Calculated properties

thermal ALD of Mo on Mo(321) using Mo(CO)6 and CH3OH (doses: 10 Pa for 2 s then 100 Pa for 10 s, with 5 s purges) was studied in a mean-field microkinetic model on r²SCAN+rVV10//rev-vdW-DF2 (worse than guessing on published processes) (remark: this model missed its lab check; every site acts as a step edge in the model; the model has no sink for the precursor's carbon, so any that stays limits growth; saturation is unsure, as dense layers rebuild the surface; no growth of Mo, with solid C favoured; that may be false, as this functional puts deposition too far uphill; not yet steady), where its net number of Mo atoms deposited per unit area per cycle at 100 °C equals 0.020 atoms/nm².